DFT results

Crystal, Symmetry, Theory, Result
monoclinic Mn2YH, C2/m, DFT-PBEsol, shear modulus 45 GPa; Young's modulus 117 GPa
trigonal Sn5Ba13Te12, P-3m1, DFT-PBEsol, volume 40 Å³/atom